Calculated properties

## CdZnGeO4 in Cm, N substituting for O (site 4 of 8), 4.17% N
r2SCAN+rVV10 results
net spin moment of the cell: 1 μB
largest spin moment on one atom: 0.566 μB

## CsAuTe2Se in C2/c, (110) surface, 11.6 Å film
TPSS results
electron affinity: 3.4 eV

## Sc2SnAs in R-3m
BEEF-vdW results
density of states within about 0.4 eV of the Fermi level: 0.394 states/eV per atom

## La3SnO3 in P-1, As substituting for O (site 3 of 3), 1 in 12
optB88-vdW results
density of states within about 0.4 eV of the Fermi level: 0.221 states/eV per atom